Calculated properties

* orthorhombic HgCdAu4Br8 (space group #38), using the Ag4CdHgBr8 cell parameters: ωB97X calculated energy band gap 6.66 eV
* orthorhombic Mn2LaSiN (space group #63), +0.75% axial strain in the [100] direction: HSE06 (remark: doubtful: the k-points may have missed a band edge, or a crossing of bands) calculated energy band gap 0.20 eV
* orthorhombic PdRh6Fe (space group #25): PBEsol (remark: not the ground state) calculated energy band gap 0.00 eV
* orthorhombic SnCaBaAs2 (space group #36): HSEsol calculated energy band gap 0.96 eV
* rhombohedral NbAu2Se (space group #166): HSE06 calculated energy band gap 0.00 eV
* trigonal Pt2Hf2S3Se5 (space group #156), pressure: 4 GPa: HSE06+D3(BJ) calculated energy band gap 0.18 eV
* tetragonal Al3In2N4P (space group #119), using the Ga2Al3N4P cell parameters: HSE06 (remark: doubtful) calculated energy band gap 0.28 eV
* orthorhombic BiAlSe (space group #36): HSE06 calculated energy band gap 0.00 eV
* monoclinic Al5Cu2NiIr2 (space group #8), (010) plane strained biaxially by -1.5%: HSE06 calculated energy band gap 0.00 eV
* CdPb3Se2Te2 (space group R3m): MN12-SX calculated energy band gap 1.30 eV
* rhombohedral Pb5Au2 (space group #166), pressure: 1.5 GPa: HSE06 calculated energy band gap 0.00 eV
* hexagonal AlCr2TiC2 (space group #194), -2% axial strain in the [0001] direction: HSE06 calculated energy band gap 0.00 eV
* orthorhombic GaAlHf6N2 (space group #38), +1.6% axial strain in the [001] direction: r²SCAN calculated energy band gap 0.00 eV
* CoPSe (space group P213), on the lattice of CoPS: HSE06 calculated energy band gap 1.76 eV
* orthorhombic Mn2B (space group #70), sheared by +2.4% between the [001] and [100] axes: r²SCAN calculated energy band gap 0.00 eV [lab value: unstrained Mn2B (phase not stated): band gap 0 eV (a metal, no gap)]
* rhombohedral CoOsZr2 (space group #166), (110) plane strained biaxially by +3%: HSE06 (remark: not the ground state) calculated energy band gap 0.00 eV
* monoclinic C5H5I3Zr (space group #11), pressure: 1.5 GPa: M06-2X calculated energy band gap 5.68 eV
* tetragonal In2HgS4 (space group #82): PBEsol calculated energy band gap 1.07 eV [lab value: In2HgS4 (spinel, Fd-3m): band gap 2.0 eV (300 K, direct, optical)]
* C8H8Br4 (space group P21/c): TPSSh calculated energy band gap 4.30 eV
* monoclinic AgPd5 (space group #12), (001) plane strained biaxially by +1%: HSE06 calculated energy band gap 0.00 eV
* trigonal Ga6N2P3As (space group #156), sheared by +3% between the [1-100] and [0001] axes: HSE06 calculated energy band gap 0.00 eV
* thiourea (CH4N2S) phase VI, pressure: 6 GPa: HSE06+D3 calculated energy band gap 3.97 eV
* tetragonal Al2Co3Ta (space group #123): HISS calculated energy band gap 0.00 eV
* triclinic C14N2H6SeO (space group #1): rVV10 calculated energy band gap 1.71 eV
* tetragonal GaRu2Sc3 (space group #123), (001) plane strained biaxially by +1%: HSE06 calculated energy band gap 0.00 eV
* AgCa2AlTe4 (space group I-42m): r²SCAN calculated energy band gap 2.02 eV
* tetragonal PtCoLaSi2 (space group #129): r2SCAN+rVV10 calculated energy band gap 0.00 eV
* CsTiI3 (space group P63/mmc), +2% biaxial strain in the (10-10) plane, other dimensions held: MS-PBEl calculated energy band gap 0.00 eV
* tetragonal Mg4Y3Sr (space group #123): HSE06 calculated energy band gap 0.00 eV
* rhombohedral HfSeHBr (space group #160): r2SCAN+rVV10 calculated energy band gap 2.23 eV
* tetragonal Fe2UP2 (space group #129), (001) plane strained biaxially by +1.5%: PBEsol+SOC calculated energy band gap 0.00 eV
* CaAgZnSi2 (space group I-4m2): mBEEF calculated energy band gap 0.00 eV